## zinc-blende GaAs (space group F-43m), interstitial Cu, charge +1
GGA-PBEsol results
remark: rough, as an atom is too loosely held to be harmonic; rough, as it relaxed to another structure than r2SCAN's; that move may be an artifact of one k-point
on-site IFC of Cu (isotropic): 2.0 eV/Å²

## zinc-blende InAs (space group F-43m), interstitial Cu, charge +1
HSE results
remark: rough, as an atom is too loosely held to be harmonic
on-site force constant of Cu along the softest direction: 0.4 eV/Å²
Cu self-force constant in the principal direction of intermediate stiffness: 3.3 eV/Å²
on-site IFC of Cu (stiffest axis): 3.3 eV/Å²

## diamond cubic elemental silicon, Cu in an interstitial position (Cu$_{\mathrm{i}}$), in the q = +1 charge state
GGA-PBEsol results
on-site IFC of Cu (isotropic): 2.7 eV/Å²

## zinc-blende gallium monophosphide (space group F$\bar{4}$3m), Cu at the Ga position (CuGa), in the q = -2 charge state
GGA-PBEsol results
on-site IFC of Cu (isotropic): 7.4 eV/Å²

## B1 magnesium monoxide, Cu at the Mg position (CuMg), in the q = -1 charge state
HSE results
on-site IFC of Cu (isotropic): 3.9 eV/Å²